Calculated properties

According to hybrid DFT (HSE06), YInS2 in R-3m has a calculated E_gap of 1.54 eV.